Calculated properties

Formula; Space group; Method; Remark; Result
MgHgSn2As2P2; C2; MGGAC; -; hole mass (harmonic mean over directions) 0.250 m_e
Ba3 O9 Y4; No. 148; DFT-LDA; -; hole mass (harmonic mean over directions) 1.159 m_e
O4 S3 Se1 Te4; No. 8; rVV10; -; "hole mass (harmonic mean over directions) 0.661 m_e; shear modulus (Hill average) 20.69 GPa; Young's modulus (Hill average) 51.00 GPa; highest zone-centre vibration of the computed cell 558.6 cm⁻¹; energy of mixing from TeOSe and TeOS in the P21/m structure 1.396 meV/atom; Poisson's ratio (Hill average) 0.232"
Cs2LiAgThO4; Cm; DFT (PBEsol); doubtful; hole mass (harmonic mean over directions) 2.133 m_e
Cl6 Cu2 Sn1; No. 148; DFT-LDA; doubtful; hole mass (harmonic mean over directions) 3.473 m_e
As1 Be1 K1; No. 187; vdW-DF2; -; "hole mass (harmonic mean over directions) 0.395 m_e; shear modulus (Hill average) 28.40 GPa; Young's modulus (Hill average) 68.12 GPa; elastic constant C11 111.1 GPa; elastic constant C12 22.88 GPa"
Br6 Cd2 Sr1; No. 189; DFT (PBEsol); doubtful; hole mass (harmonic mean over directions) 1.383 m_e
ScIn3Se6; R3; r2SCAN meta-GGA; -; hole mass (harmonic mean over directions) 0.768 m_e
Bi3SbSi2O10; P1; r2SCAN meta-GGA; doubtful; hole mass (harmonic mean over directions) 1.692 m_e
Ge1 Pb2 Se1 Te2; No. 44; DFT-LDA; -; hole mass (harmonic mean over directions) 0.094 m_e
Al1 Ba1 N3 Si1; No. 4; r²SCAN+rVV10; -; hole mass (harmonic mean over directions) 0.955 m_e
As1 Ba4 I1 Te2; No. 139; MS-PBEl; -; hole mass (harmonic mean over directions) 0.603 m_e